Compound, Case, Functional, Remark, C_Q(¹⁷O) [MHz], Electric-field-gradient (EFG) asymmetry η
amorphous InGaZnO4, "O atom (bonded to 2 In and 1 Ga; 2.49 Å from the defect) at interstitial H (charge -1; as H on metal; nearest metals Zn at 1.7 Å, Zn at 1.7 Å, Ga at 2.2 Å, In at 2.8 Å and In at 3.0 Å)", DFT-r2SCAN, such values missed their lab check; a learned potential made the glass; usually not the lowest form at this charge, 4.72, 0.57